Computed values

HSE run on W on Ga's site with added H near the interface of amorphous Al2O3 on amorphous InGa3Zn2O8, 0.6 Å into the amorphous InGa3Zn2O8 from interface 1 (remark: one site in one model; a metastable level; the glass itself may hold the carrier; the passivant doesn't stay bonded at the defect; this method missed its lab check) finished: ε(+3/+2) − E_VBM, a-InGa3Zn2O8 = 2.71 eV
HSE run on oxygen vacancy near the a-HfO2/a-InGa3Zn2O8 interface, at a depth of 4.0 Å in amorphous InGa3Zn2O8 from interface 2, with 1 Ga and 3 In nearest neighbors (remark: one site in one model; the glass itself may hold the carrier; includes a wider rearrangement of the stack; not converged with the cell's size; a lower structure may be missing; this method missed its lab check) finished: ε(+2/0) − E_VBM, a-InGa3Zn2O8 = 2.83 eV, E_CBM(a-InGa3Zn2O8) − ε(+2/0) = 0.03 eV, ε(+2/0) − E_VBM, a-HfO2 = 2.64 eV, E_CBM(a-HfO2) − ε(+2/0) = 2.91 eV